trigonal In3As2Sb in P3m1, No. 156
functional: PW91
remark: doubtful: it includes the strain energy of another functional's geometry
formation energy per atom: -0.17 eV per atom